First-principles data

r2SCAN+SOC run on Pt7Ag5 (001) (space group C2/m), 20.6 Å thin film (remark: doubtful: it includes the strain energy of another functional's geometry) finished: specific surface energy = 1.38 J m⁻²